First-principles data

At the r²SCAN+rVV10 with HSE06 band edges + a hydrogenic model with r²SCAN's band mass level, Mg on In's site in In3AlAs4 [P-43m] (an ordered alloy, in the growth that favours it most, with chemical potentials relative to the elements of -1.26 eV for Mg and -0.66 eV for In) (remark: not checked against measurements) shows a formation energy with Fermi level at valence band top (charge 0) of 0.96 eV. According to ωB97X-D3(BJ), gaseous Rh(MeCp)(C4H6) (name: (butadiene)(methylcyclopentadienyl)rhodium) has a zero-point energy of 5.508 eV. According to ωB97M-V//ωB97X-D3(BJ), the gas-phase dissociative ionization e⁻ + WCp(CO) → WCp + CO⁺ + 2 e⁻ (remark: not checked against measurements; a ground state's spin is unsure; a structure keeps a stray imaginary mode) has a thermochemical threshold energy at 0 K of 16.53 eV. According to optB88-vdW//rev-vdW-DF2, HMe-amd adsorbed on Co/Si-terminated CoSi(100) (HMe-amd: N,N'-dimethylacetamidine) (remark: the same calculation in rev-vdW-DF2 missed its lab check on binding energies) has a harmonic free energy of adsorption at 10 Pa (200 °C) of -0.37 eV, a harmonic free energy of adsorption at 10 Pa (300 °C) of -0.06 eV and a harmonic free energy of adsorption at 10 Pa (400 °C) of 0.25 eV. According to DFT-LDA, anatase TiO$_{2}$ co-doped with 1 Y and 1 Sb on Ti sites per 8 formula units (most stable of the configurations considered, cell and ions relaxed without stress, Cm (No. 8), a ≤ b along the ideal anatase axes) (remark: the same calculation in PBEsol on the r2SCAN+rVV10 structure missed its lab check) has an optical permittivity along a of 5.73, an optical permittivity along b of 5.85 and an optical permittivity along c of 5.31. At the optB88-vdW//rev-vdW-DF2 level, adsorbed CH$_{3}$ on Si-terminated NiSi$_{2}$(111) (remark: the same calculation in rev-vdW-DF2 missed its lab check) shows an adsorption energy (negative if bound) of -2.69 eV and a formation energy (against CH4(g) and H2(g)) of -0.27 eV. At the r²SCAN+rVV10//rev-vdW-DF2 level, the reaction Rh(cyclo[C(CHCH3)CHCHCHCH])* → Rh* + cyclo[C(CHCH3)CHCHCHCH]* on Rh(211) (remark: the same calculation in rev-vdW-DF2 missed its lab check; close to its periodic image, so may depend on the cell's size; the slab's lower magnetic state isn't used) shows an activation barrier from the adsorbed reactant of 0.48 eV. At the r²SCAN-D4/SMD//B3LYP-D4 with no outer waters level, the aqueous conversion of [Ni(C2H4NO2)(H2O)4]⁺ (octahedral, triplet, ligand bound by 1 O on N and 1 carbonyl O, protonated at amide N) to [Ni(C2H4NO2)(H2O)5]⁺ (octahedral, triplet, ligand bound by 1 carbonyl O, protonated at amide N) (balanced by liquid water; ligand, in any protonation state: acetohydroxamate) (remark: not checked against measurements; a structure keeps a stray imaginary mode) shows a standard Gibbs energy change at 25 °C of 24.9 kJ/mol. At the HSE06 hybrid DFT level, the N-for-O substitution in amorphous In-Ga oxide with 1 In to every 1 Ga (O site, d(O–Ga) = 1.84, 1.84 Å and d(O–In) = 2.18 Å in the pristine structure, E$_{F}$ = E$_{CBM}$, chemical potentials from ½N$_{2}$ and ½O$_{2}$) (remark: a learned potential made the glass; not checked against measurements, and a related check on crystals missed; a single hole may be bound too weakly; one site in one model) shows a formation energy (charge 0) of 4.54 eV. At the HSE06 on r²SCAN+rVV10 geometries level, wurtzite Ga0.75Sc0.25N with In on 4.17% of the cation sites (stress-free, one quasi-random Ga34Sc12In2N48 cell, lowest unconstrained path found for polarization reversal in 48 formula units) (remark: not checked against measurements) shows a switching barrier of 84.4 meV per formula unit. According to transition-state theory on rev-vdW-DF2//r²SCAN+rVV10, C6H6 adsorbed on a-SiO$_{2}$ with an OH site density of 4.1 sites/nm² (slab cell with a surface area of 1.45 nm²) (remark: not checked against measurements; one patch of a glass that a learned potential made; the slab has a lower form) has a Arrhenius activation energy of molecular desorption (250 °C) of 0.51 eV, a log10 of the rate constant of molecular desorption in s⁻¹ (150 °C) of 9.0, a log10 of the rate constant of molecular desorption in s⁻¹ (250 °C) of 10.2, a log10 of the rate constant of molecular desorption in s⁻¹ (350 °C) of 11.0 and a log10 of the rate constant of molecular desorption in s⁻¹ (450 °C) of 11.5. At the r²SCAN ΔSCF on HSE06 geometries level, a Hf atom (bonded to 6 O at 1.97 to 2.30 Å; 2.1 Å from the defect's centre; 4.0 Å into the orthorhombic Hf0.5Zr0.5O2 from the interface) at an O vacancy (charge 0; 5.7 Å into the orthorhombic Hf0.5Zr0.5O2 from the interface) in a stack of layer of (100)-oriented o-Hf$_{0.5}$Zr$_{0.5}$O$_{2}$ with an amorphous SiO$_{2}$ underlayer (remark: atoms' shifts narrowly missed their lab check; one small model of the interface; the alloy is an ordered stand-in; the frozen core made Hf's shifts 21% too large in test molecules) shows a core-level Hf 4f binding-energy shift (relative to the same atom without the defect) of -0.58 eV. At the r²SCAN+rVV10 level, the (101) surface of anatase TiO$_{2}$, initially clean, following adsorption of 5.2 HCl nm⁻² (A = 1.16 nm² per surface cell) shows a mean Bader charge before the modification (surface O bonded to 1 H of the added atoms) of -1.04 e, a mean Bader charge after the modification (surface O bonded to 1 H of the added atoms) of -1.23 e, a mean length of the intact back bonds to Ti before the modification (surface O bonded to 1 H of the added atoms) of 1.829 Å and a mean length of the intact back bonds to Ti after the modification (surface O bonded to 1 H of the added atoms) of 1.985 Å. At the rev-vdW-DF2 level, Mo(C$_{2}$H$_{4}$)I$_{3}$ on Mo(110) (remark: some starts fell apart, so it may be short-lived) shows a net Bader charge on the adsorbate of -1.62 e, a work function change on adsorption (one adsorbate per 1.12 nm²) of -0.88 eV and a highest harmonic wavenumber of the adsorbate of 2980 cm-1. According to r2SCAN meta-GGA, Cu replacing Ru at the Σ7 (321) symmetric tilt boundary about [$\bar{1}$11] in CsCl-type RuAl (solute on the Ru site 2.2 Å away from the interface plane, boundary area of 1.00 nm² per solute atom) (remark: not checked against measurements) has a segregation energy from a substitutional site in bulk RuAl (negative if bound) of -0.08 eV. At the ωB97M-V//ωB97X-D3(BJ) level, gaseous Mn(O2CH)2 (name: bis(formato)manganese) (remark: not checked against measurements; a ground state's spin is unsure) shows an adiabatic electron affinity of 0.44 eV and an anion vertical detachment energy of 1.55 eV.